Computed values

1. InTi₂N₂ (P4/nmm, no. 129): r2SCAN shear modulus G 55.9 GPa, Young's modulus E 145 GPa
2. VMnFeSi (F4̄3m, no. 216): r2SCAN shear modulus G 174 GPa, Young's modulus E 431 GPa